Task: estimate the rev-vdW-DF2 result for an ordered monolayer of the amine C8H19N (R-NH2 → RNH2*, R = octyl) on bare β-Mo₂N(001) (coverage 5.54 molecules nm⁻², 1 per surface cell) (remark: not checked against measurements; r2SCAN+rVV10's magnetism here may be an artefact; the uncoated surface has a lower, rebuilt form).
Answer: per-molecule reaction energy ΔEr (from the uncoated surface and gaseous reactant, ΔEr < 0 favorable) -1.63 eV and areal reaction energy ΔE/A (uncoated surface and gas as reference, ΔE < 0 favorable) -9.0 eV/nm²

Task: estimate the r2SCAN+rVV10 on rev-vdW-DF2 geometries result for an ordered monolayer of the thiol C10H5F17S (R-SH → RS* + H*, R = 1H,1H,2H,2H-perfluorodecyl, H* on a surface anion) on uncoated MgO(100) substrate (coverage 3.79 molecules nm⁻², 2 per surface cell) (remark: not checked against measurements; protons moved, so the layer isn't quite the equation's product).
Answer: per-molecule reaction energy ΔEr (from the uncoated surface and gaseous reactant, ΔEr < 0 favorable) -1.50 eV

Task: estimate the r2SCAN+rVV10 on rev-vdW-DF2 geometries result for an ordered monolayer of the thiol C12H10S (R-SH → RS* + ½ H2, R = biphenyl-4-yl) on bare Ni(111) (3.85 molecules per nm², 2 per cell) (remark: not checked against measurements).
Answer: per-molecule reaction energy ΔEr (from the uncoated surface and gaseous reactant, ΔEr < 0 favorable) -2.50 eV and work function Φ of the uncoated substrate 5.00 eV

Task: estimate the r2SCAN+rVV10 on rev-vdW-DF2 geometries result for an ordered monolayer of the sulfonic acid C4H10O3S (R-SO3H → RSO3* + ½ H2, R = butyl) on pristine (111) facet of Rh (coverage 4.6 molecules nm⁻², 2 per surface cell) (remark: not checked against measurements).
Answer: per-molecule reaction energy ΔEr (from the uncoated surface and gaseous reactant, ΔEr < 0 favorable) -1.72 eV and work function Φ of the uncoated substrate 5.25 eV

Task: estimate the BEEF-vdW on rev-vdW-DF2 geometries result for an ordered monolayer of the carboxylic acid C12H24O3 (R-COOH → RCOO* + H*, R = 11-hydroxyundecyl, H* on a surface anion) on bare (1̄11)-oriented monoclinic ZrO₂ surface (coverage 2.25 molecules nm⁻², 1 per surface cell) (remark: not checked against measurements).
Answer: per-molecule reaction energy ΔEr (from the uncoated surface and gaseous reactant, ΔEr < 0 favorable) -2.55 eV

Task: estimate the r2SCAN+rVV10 on rev-vdW-DF2 geometries result for an ordered monolayer of the phosphonic acid C10H6F17O3P (R-PO(OH)2 → RPO3H* + H*, R = 1H,1H,2H,2H-perfluorodecyl, H* on a surface anion) on bare hexagonal La2O3(0001) (2.99 molecules per nm², 2 per cell) (remark: not checked against measurements; protons moved, so the layer isn't quite the equation's product; includes a rearrangement of the surface).
Answer: per-molecule reaction energy ΔEr (from the uncoated surface and gaseous reactant, ΔEr < 0 favorable) -4.78 eV

Task: estimate the BEEF-vdW on rev-vdW-DF2 geometries result for an ordered monolayer of the phosphonic acid C12H11O3P (R-PO(OH)2 → RPO3H* + ½ H2, R = biphenyl-4-yl) on pristine (0001) facet of Co (coverage 3.17 molecules nm⁻², 1 per surface cell) (remark: not checked against measurements).
Answer: per-molecule reaction energy ΔEr (from the uncoated surface and gaseous reactant, ΔEr < 0 favorable) -1.70 eV and work function Φ of the uncoated substrate 5.13 eV

Q: What does optB88-vdW on rev-vdW-DF2 geometries give for an ordered monolayer of the thiol C11H22S (R-SH → RS* + ½ H2, R = undec-10-enyl) on pristine (111) facet of Ir (coverage 5.24 molecules nm⁻², 1 per surface cell) (remark: not checked against measurements; a thicker slab probably binds a little more strongly)?
A: The per-molecule reaction energy ΔEr (from the uncoated surface and gaseous reactant, ΔEr < 0 favorable) is -2.64 eV.